Simulation summary

Calculations on the etch step (*N)SiF3 + HF(g) + NH3(g) → *NH + NH3(g) + SiF4(g) (HF breaking the last Si-N back bond, with NH3 as the proton's relay; once the site has reacted with 2 HF) on β-Si3N4(0001) slab covered with 6.0 F/nm² and 6.0 NH/nm² (simulation box with 1.50 nm² in-plane area) with transition-state theory on r²SCAN+rVV10 (remark: this method missed its lab check on barriers) yield a log₁₀ k (s⁻¹) for the step from an intermediate at 25 °C of -3.2, a log₁₀ k (s⁻¹) for the step from an intermediate at 250 °C of 3.7 and a log₁₀ k (s⁻¹) for the step from an intermediate at 600 °C of 7.5. Calculations on the reaction O-GeH3* + H2O → O-GeH2(OH)* + H2 (co-reactant's ligand exchange; following O-H* + Ge2H6 → O-GeH3* + GeH4; the grafted Ge is bonded to one O of the surface; GeH3 = germyl) on α-cristobalite SiO2(101) with a single-silanol density of 4.9 nm⁻² (simulation box cross-sectional area: 1.63 nm2) with transition-state theory on HSE06-D3(BJ)//r²SCAN+rVV10 with a CCSD(T) cluster correction (remark: r2SCAN+rVV10 missed its lab check on barriers) yield a log10(kf/s⁻¹) at 300 °C starting from the adsorbed pre-reaction complex of -7.8 and a log10(kf/s⁻¹) at 400 °C starting from the adsorbed pre-reaction complex of -5.1. With transition-state theory on rev-vdW-DF2//r²SCAN+rVV10, we obtain for the reaction O-H* + GaCl3 → O-GaCl2* + HCl (first ligand exchange) on hydroxylated HfO2(-111) of the monoclinic phase, with 2.3 terminal and 2.3 bridging OH groups per nm² (simulation box cross-sectional area: 1.31 nm2) (remark: r2SCAN+rVV10 missed its lab check on barriers; a higher saddle may lie on the way; the products lie above the transition state) a log10(kf/s⁻¹) at 100 °C starting from the adsorbed pre-reaction complex of -3.9, a log10(kf/s⁻¹) at 200 °C starting from the adsorbed pre-reaction complex of -0.5, a log10(kf/s⁻¹) at 300 °C starting from the adsorbed pre-reaction complex of 1.8 and a log10(kf/s⁻¹) at 400 °C starting from the adsorbed pre-reaction complex of 3.3. Calculations on the etch step (*GeH)(*Si)2Si(OH) + H2O(g) + H2O(g) → (*Si)2Si(OH)2 + *GeH2 + H2O(g) (H2O breaking the Si-Ge dimer bond, with a second H2O as the proton's relay) on Si0.5Ge0.5(100)-(2×1):H (one H per dimer atom) (Si site with initial bond lengths Si–O 1.66 Å, Si–Si 2.35 and 2.36 Å, Si–Ge 2.47 Å, cleavage of the 2.47 Å bond, 1.22 nm² surface cell) with transition-state theory on rev-vdW-DF2//r²SCAN+rVV10 (remark: r2SCAN+rVV10 missed its lab check on barriers; one random arrangement of the alloy; the saddle may be that of another motion) yield a log₁₀[k(25 °C)/s⁻¹] for reaction from the adsorbed complex of -3.2, a log₁₀[k(250 °C)/s⁻¹] for reaction from the adsorbed complex of 3.0 and a log₁₀[k(600 °C)/s⁻¹] for reaction from the adsorbed complex of 6.2. With transition-state theory on HSE06-D3(BJ)//r²SCAN+rVV10, we obtain for the etch step (*Ge)(*GeH)2GeI + I(g) → (*GeH)2GeI2 + *Ge• (I• breaking the Ge-Ge back bond) on Ge(110) terminated with one H per outermost Ge atom (periodic surface cell, 1.36 nm² in area) (remark: this method missed its lab check on barriers; its electronic state is in doubt; semilocal DFT tends to lower or remove radicals' barriers) a log10 of the rate coefficient in s⁻¹ for crossing the activation barrier from the adsorbed state, 25 °C of 3.7, a log10 of the rate coefficient in s⁻¹ for crossing the activation barrier from the adsorbed state, 250 °C of 7.6 and a log10 of the rate coefficient in s⁻¹ for crossing the activation barrier from the adsorbed state, 600 °C of 9.7. With transition-state theory on rev-vdW-DF2//r²SCAN+rVV10, we obtain for the reaction B(CH3)3(g) → B(CH3)2* + CH3* (dissociative adsorption) at the two atoms of one dimer (bare Si and bare Si) on otherwise Cl-passivated Si(001)-(2 × 1) surface (simulation box cross-sectional area: 2.36 nm2) (remark: r2SCAN+rVV10 missed its lab check on barriers) a log10(kf/s⁻¹) at 800 °C starting from the adsorbed pre-reaction complex of 10.3 and a log10(kf/s⁻¹) at 1000 °C starting from the adsorbed pre-reaction complex of 10.3. Calculations on the reaction Ti(NMe2)4 → Ti(NMe2)3* + NMe2* (dissociative adsorption) on bare AlN(10-10) (0.93 nm² cell) with transition-state theory on ωB97M-V//r²SCAN+rVV10 (remark: r2SCAN+rVV10 missed its lab check on barriers; a lower path may exist; crowded by its periodic images) yield a lg(k/s⁻¹), adsorbed state → TS, at 100 °C of -2.5, a lg(k/s⁻¹), adsorbed state → TS, at 200 °C of 0.7, a lg(k/s⁻¹), adsorbed state → TS, at 300 °C of 2.8 and a lg(k/s⁻¹), adsorbed state → TS, at 400 °C of 4.2. With transition-state theory on rev-vdW-DF2//r²SCAN+rVV10, we obtain for the reaction O-H* + VOCl3 → O-VOCl2* + HCl (first ligand exchange) on hydroxyl-terminated α-Al2O3(0001), 15.3 bridging OH per nm² (slab model with a 1.37 nm² lateral cell) (remark: r2SCAN+rVV10 missed its lab check on barriers; a higher saddle may lie on the way; the products lie above the transition state; the saddle covers only a later part of the step) a decadic logarithm of the kinetic constant in 1/s from the starting configuration of the reaction path at 100 °C of 9.7, a decadic logarithm of the kinetic constant in 1/s from the starting configuration of the reaction path at 200 °C of 10.4, a decadic logarithm of the kinetic constant in 1/s from the starting configuration of the reaction path at 300 °C of 10.9 and a decadic logarithm of the kinetic constant in 1/s from the starting configuration of the reaction path at 400 °C of 11.2.